Within DFT-PBEsol, beta-Fe2PO5 in I41/amd (+2% biaxial strain in the (001) plane) (remark: doubtful) is found to have an energy relative to the unstrained structure of 7.879 meV atom⁻¹.

hexagonal BAs in #194 (-1.5% biaxial strain in the (0001) plane) was studied in GFN1-xTB (tight binding), where its energy relative to the unstrained structure equals 14.28 meV atom⁻¹ and its mean in-plane normal stress in the tension-positive convention equals -9.355 GPa.